Computed values

CaCl2, (111) film, about 8 Å thick, with Br for the outermost Cl | PBE | CBM depth below vacuum: 2.83 eV